Computed values

BiAlO3 [#99]
functional: DFT (r2SCAN)
electron density of states mass: 0.34 m_e
effective density of conduction states at 300 K: 5e+18 per cm³
distance to the next conduction band: 4.26 eV
hole mass: 0.58 m_e
hole density of states mass: 1.1 m_e
effective density of valence states at 300 K: 3.1e+19 per cm³

SnC5ONH4SCl [#2]
functional: r2SCAN+rVV10
electron density of states mass: 6.7 m_e
effective density of conduction states at 300 K: 4.4e+20 per cm³
distance to the next conduction band: 0.10 eV
hole mass: 2.0 m_e
hole density of states mass: 3.1 m_e
effective density of valence states at 300 K: 1.4e+20 per cm³

C4H7NO6 [P21/c]
functional: r2SCAN+rVV10
electron density of states mass: 9.4 m_e
effective density of conduction states at 300 K: 7.2e+20 per cm³
distance to the next conduction band: 0.00 eV
hole mass: 5.3 m_e
hole density of states mass: 11 m_e
effective density of valence states at 300 K: 9.2e+20 per cm³

CrAm2SbO7 [Imma]
functional: r2SCAN+U
electron density of states mass: 3.2 m_e
effective density of conduction states at 300 K: 1.4e+20 per cm³
distance to the next conduction band of its spin: 0.14 eV
distance to the conduction bottom of the other spin: 1.06 eV
hole mass: 2.7 m_e
hole density of states mass: 2.5 m_e

SrSnO3 [P21/m]
functional: DFT (r2SCAN)
electron density of states mass: 0.43 m_e
effective density of conduction states at 300 K: 7e+18 per cm³
distance to the next conduction band: 2.43 eV
hole mass: 3.0 m_e
hole density of states mass: 5.6 m_e
effective density of valence states at 300 K: 3.3e+20 per cm³

Na6MgBr6Cl2 [#225]
functional: r2SCAN+rVV10
electron density of states mass: 0.35 m_e
effective density of conduction states at 300 K: 5.1e+18 per cm³
distance to the next conduction band: 1.12 eV
hole mass: 2.9 m_e
hole density of states mass: 7.9 m_e
effective density of valence states at 300 K: 5.6e+20 per cm³

LuAl3C3 [#194]
functional: DFT (r2SCAN)
electron density of states mass: 0.85 m_e
effective density of conduction states at 300 K: 2e+19 per cm³
distance to the next conduction band: 0.16 eV
hole mass: 0.36 m_e
hole density of states mass: 0.52 m_e
effective density of valence states at 300 K: 9.4e+18 per cm³

NiMn(PO4)2 [R3]
functional: r2SCAN+U
electron density of states mass: 5.7 m_e
effective density of conduction states at 300 K: 3.4e+20 per cm³
distance to the next conduction band of its spin: 0.00 eV
distance to the conduction bottom of the other spin: 0.09 eV
hole mass: 17 m_e
hole density of states mass: 12 m_e